Calculated properties

GeSb2Te4 (space group R3m), -2% biaxial strain in the (0001) plane by rVV10 -> frequency of the lowest Γ-point optical mode (negative values denote imaginary frequencies) 32.21 1/cm
FeO (space group P42/mmc) by r²SCAN (remark: not the ground state; doubtful: the cell isn't fully relaxed) -> frequency of the lowest Γ-point optical mode (negative values denote imaginary frequencies) 94.82 1/cm
cubic Ca$_{3}$PBr$_{3}$ (space group No. 221) by GGA-PBEsol -> frequency of the lowest Γ-point optical mode (negative values denote imaginary frequencies) 37.56 1/cm, average ε$_{∞}$ 5.224, mean phonon thermal conductivity κ$_{ph}$ at a temperature of 300 K 1.715 W/(m·K), mean phonon thermal conductivity κ$_{ph}$ at 300 K, excluding phonon-isotope scattering 1.733 W/(m·K), n$_{avg}$ (long-wavelength limit, mean over directions) 2.285, Δn (n$_{e}$ − n$_{o}$) 0.000
Cd3MgSTe3 (space group P3m1) by r²SCAN -> frequency of the lowest Γ-point optical mode (negative values denote imaginary frequencies) 23.96 1/cm, mean phonon thermal conductivity κ$_{ph}$ at a temperature of 300 K 3.792 W/(m·K), in-plane (⊥ c) lattice thermal conductivity at 300 K 4.159 W/(m·K), κ$_{L}$ along the c axis at 300 K 3.057 W/(m·K), mean phonon thermal conductivity κ$_{ph}$ at 300 K, excluding phonon-isotope scattering 3.853 W/(m·K)